K4Fe2O5 in P21/c; r²SCAN+U and HSE06; electronic permittivity: 3.18; ionic permittivity: 5.44; refractive index: 1.78; birefringence: 0.066; reflectance below the gap: 0.079; electronic polarisability: 18.5 Å³ per formula unit